With PBEsol ΔSCF on r2SCAN geometries, we obtain for Cl on Te's site next to Na on Cd's site in zinc-blende CdTe in F-43m (charge 0, atom: Na with 1 Cl at 2.69 Å and 3 Te at 3.03 to 3.04 Å, part of the defect) (remark: such values missed their lab check, which had only other elements) a Na 1s core-level binding energy shift relative to substitutional Na on the Cd site in charge state -1 of 1.02 eV.